- Ba2NiPdO5 (C2/m, #12): r²SCAN+U atomic volume 14.7 Å^3/atom